First-principles data

With r2SCAN+U, we obtain for cubic Sr2NiWO6 (Fm-3m) a nearest-neighbour bond length d(W–O) of 1.91 Å, a nearest-neighbour bond length d(Ni–O) of 2.04 Å and a nearest-neighbour bond length d(Sr–O) of 2.79 Å. With r2SCAN, we obtain for Li2MgSiSe4 (Pmn21) a nearest-neighbour bond length d(Si–Se) of 2.27 Å, a nearest-neighbour bond length d(Li–Se) of 2.51 Å and a nearest-neighbour bond length d(Mg–Se) of 2.56 Å. With r2SCAN, we obtain for Ba6Sc2W3O18 (R-3m) a nearest-neighbour bond length d(W–O) of 1.83 Å, a nearest-neighbour bond length d(Sc–O) of 2.05 Å and a nearest-neighbour bond length d(Ba–O) of 2.74 Å. With r2SCAN, we obtain for HfV2 (P63/mmc) a NN V–V separation of 2.58 Å and a nearest-neighbour bond length d(Hf–V) of 2.97 Å. With r2SCAN, we obtain for Sr2InSn3 (Cm, #8) a nearest-neighbour bond length d(In–Sn) of 2.98 Å, a NN Sn–Sn separation of 3.04 Å and a nearest-neighbour bond length d(Sr–Sn) of 3.45 Å. Calculations on Na5UO5 (C2/m, #12) with r2SCAN+U yield a nearest-neighbour bond length d(U–O) of 2.12 Å and a nearest-neighbour bond length d(Na–O) of 2.25 Å. With r2SCAN, we obtain for RaSrAm2O6 (P21/m, #11) a nearest-neighbour bond length d(Am–O) of 2.16 Å, a nearest-neighbour bond length d(Sr–O) of 2.57 Å and a nearest-neighbour bond length d(Ra–O) of 2.79 Å. Calculations on Mo3Cr3Ge2 (Pmm2) with r2SCAN yield a NN Cr–Cr separation of 2.36 Å, a nearest-neighbour bond length d(Mo–Cr) of 2.38 Å, a NN Mo–Mo separation of 2.44 Å and a nearest-neighbour bond length d(Cr–Ge) of 2.63 Å. With r2SCAN, we obtain for Ba2Pt4Ga3Si (P-4m2, #115) a nearest-neighbour bond length d(Pt–Ga) of 2.53 Å, a nearest-neighbour bond length d(Pt–Si) of 2.53 Å and a nearest-neighbour bond length d(Ba–Pt) of 3.40 Å. With r2SCAN+rVV10, we obtain for RhIrSb6 (C2/m, #12) a nearest-neighbour bond length d(Ir–Sb) of 2.62 Å and a nearest-neighbour bond length d(Rh–Sb) of 2.62 Å. With r2SCAN, we obtain for Cu3Ag (Pmma, #51) a NN Cu–Cu separation of 2.50 Å and a nearest-neighbour bond length d(Cu–Ag) of 2.64 Å. Calculations on PbSn2Se2S (Fmm2) with r2SCAN+rVV10 yield a nearest-neighbour bond length d(Sn–Se) of 2.86 Å and a nearest-neighbour bond length d(Pb–S) of 2.91 Å. Calculations on Ba3Pd2 (R-3c) with r2SCAN yield a nearest-neighbour bond length d(Ba–Pd) of 3.20 Å. Calculations on Ba2Zn3Al (Cm, #8) with r2SCAN yield a nearest-neighbour bond length d(Zn–Al) of 2.60 Å, a NN Zn–Zn separation of 2.63 Å and a nearest-neighbour bond length d(Ba–Zn) of 3.40 Å. Calculations on V2Ir3Pt3 (Pm) with r2SCAN yield a nearest-neighbour bond length d(V–Ir) of 2.66 Å, a nearest-neighbour bond length d(Ir–Pt) of 2.68 Å, a NN Pt–Pt separation of 2.69 Å and a nearest-neighbour bond length d(V–Pt) of 2.69 Å. With r2SCAN, we obtain for AgAsS2 (C2/c, #15) a nearest-neighbour bond length d(As–S) of 2.24 Å and a nearest-neighbour bond length d(Ag–S) of 2.40 Å.